SnSiS₂Te₂ (Pm); PBE+D3(BJ) (remark: doubtful); mean distance between the silicon site and the 3 closest atoms: 2.370 Å